DFT results

compound	symmetry	system	functional	remark	result
Pb2Cd2S3Se	R-3m	-	DFT-PBEsol	-	harmonic mean of the directional hole effective masses 0.451 m₀; shear modulus (VRH average) 28.67 GPa; Hill Young's modulus EH 75.50 GPa; elastic stiffness coefficient c11 101.5 GPa; elastic stiffness coefficient c12 50.22 GPa
CsMgZn3As3	Pmm2	-	DFT-PBEsol	doubtful: the gap is so narrow that the bands may be inverted	harmonic mean of the directional hole effective masses 0.250 m₀
CaInAlCl4F2	C2	-	r2SCAN+rVV10	doubtful	harmonic mean of the directional hole effective masses 2.809 m₀
GaNbO4 (gallium niobate)	F-43m	-	r2SCAN+D3(BJ)	doubtful	harmonic mean of the directional hole effective masses 3.848 m₀
Sc2InYN4	P4mm	-	mBJ	-	harmonic mean of the directional hole effective masses 0.466 m₀
Li2CdSnSeSTe2	Cm	-	r2SCAN-L	doubtful	harmonic mean of the directional hole effective masses 0.794 m₀
SrSc2O4 (strontium scandate)	C2/m	-	rVV10	doubtful	harmonic mean of the directional hole effective masses 3.123 m₀
Cd2SiTe4	I-42m	-	DFT-r2SCAN	-	harmonic mean of the directional hole effective masses 0.520 m₀
Ca3BSbO3	P6_3/mmc	-	DFT-r2SCAN	-	harmonic mean of the directional hole effective masses 0.669 m₀
Cd5S4Se	I-4	-	mBJ	-	harmonic mean of the directional hole effective masses 0.512 m₀
KSrBiI6	P312	-	WC	doubtful	harmonic mean of the directional hole effective masses 1.711 m₀
LiAlSe2 (lithium aluminum selenide)	P-4m2	-	vdW-DF-C09	doubtful	harmonic mean of the directional hole effective masses 0.979 m₀
LiLa2NbO6	P21/c	-	DFT-r2SCAN	doubtful	harmonic mean of the directional hole effective masses 2.430 m₀
Al6PAs5	C222	-	DFT-r2SCAN	-	harmonic mean of the directional hole effective masses 0.282 m₀
Ba2CuO2F	R-3m	-	DFT-r2SCAN	doubtful	harmonic mean of the directional hole effective masses 5.791 m₀
MgCd2BeSSe3	Pm	-	DFT-r2SCAN	-	harmonic mean of the directional hole effective masses 0.405 m₀
MgZn5TeSSe4	Cm	-	DFT (LDA)	-	harmonic mean of the directional hole effective masses 0.377 m₀; energy of mixing ΔE_mix (reference states: MgZn5S2Se4 and MgZn5Te2Se4, both in space group Cm) 19.81 meV per atom
Sr2CaO3	P-3m1	-	WC	-	harmonic mean of the directional hole effective masses 0.800 m₀
Zn5S3Te2	R3m	-	DFT-PBEsol	-	harmonic mean of the directional hole effective masses 0.241 m₀
cubic perovskite CsHgF3	-	-2.4% biaxial strain in the (111) plane	GLLB-SC	doubtful	harmonic mean of the directional hole effective masses 0.893 m₀
BaCaF4	I41/amd	-	DFT-r2SCAN	doubtful	harmonic mean of the directional hole effective masses 3.226 m₀
Ge2PtSe5S	Cm	-	DFT (LDA)	-	harmonic mean of the directional hole effective masses 0.491 m₀
CsK3H4S4	R3m	-	DFT-r2SCAN	-	harmonic mean of the directional hole effective masses 1.110 m₀; Γ-point frequency of the computational cell's topmost phonon branch 2657 1/cm; energy of mixing ΔE_mix (reference states: KHS and CsHS, both in space group R3m) 23.44 meV per atom
MgHgZn3S3Te2	Cm	-	r2SCAN+rVV10	-	harmonic mean of the directional hole effective masses 0.411 m₀